First-principles data

crystal  case  functional  remark  stable charge state across the a-InGa3Zn2O8 band gap [e]
near-interface Sn_Ga plus H in an a-HfO2/a-InGa3Zn2O8 stack  in the amorphous InGa3Zn2O8, 1.2 Å away from interface 1  TASK  one site in one model; shallow levels aren't counted; includes a wider rearrangement of the stack  2
C on O's site near the interface of amorphous Al2O3 on amorphous InGa3Zn2O8  1.8 Å into the amorphous InGa3Zn2O8 from interface 1  HISS  one site in one model; shallow levels aren't counted; includes a wider rearrangement of the stack; its depth differs with its charge  6